| Compound | Symmetry | Case | Method | Remark | Substitution energy [eV] |
|---|---|---|---|---|---|
| Sn<sub>3</sub>N<sub>4</sub> | P31c, no. 159 | substitutional sulfur on the nitrogen site (site 4 of 4), 1 in 16 | GGA-PBE | doubtful: it includes the strain energy of another functional's geometry | -0.42 |